Simulation summary

Formula  Space group  Case  Functional  Remark  Result
W2Mo2P3Te2  R3m, no. 160  -  r²SCAN+D4  -  formation energy -0.43 eV per atom
CuSeO3  Pnma  temperature: 300  Boltzmann equation in the hybrid HSE06  without scattering by spins  mean lattice thermal conductivity at 300 K by the Boltzmann equation in HSE06 2.81 W/(m K); lattice thermal conductivity in HSE06 at 300 K in the worst direction 2.08 W/(m K); ratio of the lattice thermal conductivity in HSE06 at 300 K in the best direction to that in the worst 1.6
Zn5Be4Fe3Si6O24  P1, no. 1  -  r²SCAN+U  -  bulk modulus 141 GPa
Cu2Ag6Zn3Si2  P-43m  -  DFT (r2SCAN)  -  volume 15.2 Å³ per atom